Calculated properties

[r2SCAN meta-GGA] Pd2SbTe (P-6m2): density = 9.03 g/cm³, energy above competing phases = 7 meV/atom, cohesive energy = 3.65 eV/atom, states at Fermi level = 0.49 per eV per atom